Computed values

a shorted capacitor of wurtzite ZnO (0001) between Ta(110) electrodes, 8 cation planes thick, bcc Ta strained to fit the film, single domain, at the interface that the polarization points toward
functional: r2SCAN+rVV10
remark: not checked against measurements; an electrode reconstructed; an interface reacted; the film reconstructed here
areal density of O(film)–Ta(electrode) contacts: 31.0 per nm²
closest O(film)···Ta(electrode) contact: 2.02 Å
average O(film)–Ta(electrode) contact distance: 2.09 Å
areal density of Zn(film)–Ta(electrode) contacts: 22.2 per nm²
closest Zn(film)···Ta(electrode) contact: 2.65 Å
average Zn(film)–Ta(electrode) contact distance: 3.05 Å